When Co₂Ta (C2/m) is calculated with EAM (force field), the bulk modulus is 212 GPa.
We ran PET-OMAD-S (machine-learned potential) on Hg₂Au₂Mg₃Sb₄ (P3̄m1) and found that its energy of formation is -0.17 eV per atom.
We ran r2SCAN meta-GGA on NiPtFe₃Mn (Pmm2) (under an applied pressure of 5 GPa) and found that its density of states within about 0.2 eV of the Fermi level is 0.440 states/eV per atom, its spin polarisation near the Fermi level is -35.61 % and its largest spin moment on one atom is 3.575 μB.
When In₂CoS₄ (I4̄) is calculated with MACE-MPA-0 (machine-learned potential), the shear modulus (Hill average) is 16.33 GPa, the Young's modulus (Hill average) is 40.66 GPa, the elastic constant C11 is 35.17 GPa, the elastic constant C12 is 20.93 GPa, the elastic constant C13 is 20.84 GPa and the elastic constant C33 is 45.09 GPa.
We ran HSE06 hybrid DFT on AlCr₂YO₆ (R3) and found that its shear modulus (Hill average) is 103.5 GPa, its Young's modulus (Hill average) is 266.4 GPa, its elastic constant C11 is 365.6 GPa, its elastic constant C12 is 171.2 GPa, its elastic constant C13 is 132.4 GPa and its elastic constant C33 is 296.6 GPa.
We ran r2SCAN meta-GGA on Ru₂TaZrBa₄O₁₂ (R3̄m) (under biaxial strain of -0.5% in the (0001) plane) and found that its strain normal to the (0001) plane is 0.355 %.
We ran r2SCAN meta-GGA on SnGa₅Fe₁₀ (Immm) (remark: doubtful: it relaxed to a cell whose proportions differ from the given one's by over 8%) and found that its energy of formation is -0.03 eV per atom.
We ran PET-OMAD-S (machine-learned potential) on MoNb (Pm3̄m) and found that its bulk modulus is 201 GPa.
When NiPd₂Fe₈Mn (Pmm2) is calculated with PET-OMat-S (machine-learned potential) (remark: without LO-TO splitting), the top optical phonon is 268 cm⁻¹.
When RuCo₂Nb₃Si₃ (P3m1) is calculated with SevenNet-l3i5 (machine-learned potential), the elastic constant C44 is 64.95 GPa, the Poisson's ratio (Hill average) is 0.426, the longitudinal speed of sound in a polycrystal is 5.623 km/s, the transverse speed of sound in a polycrystal is 2.022 km/s and the elastic Debye temperature is 272.7 K.
When In₄ScY₃O₁₂ (Pm) is calculated with r²SCAN+D3(BJ), the volume is 12.6 Å³ per atom.
When AlZn₂NaSe₄ (P1) is calculated with DFT (PBEsol), the hole mass (harmonic mean over directions) is 0.534 m_e and the energy relative to the I-42m order is 23.14 meV/atom.